r2SCAN predicts that a Zn atom (bonded to 5 O at 2.00 to 2.27 Å) (the higher in coupling of 2 such) in reduced-density amorphous InGaZnO₄ (ρ = 5.24 g cm⁻³) (defect-free, melt-quenched sample 6) (remark: such values missed their lab check; a learned potential made the glass) has a quadrupole coupling C_Q of ⁶⁷Zn of 28.1 MHz and a field-gradient asymmetry η of 0.28.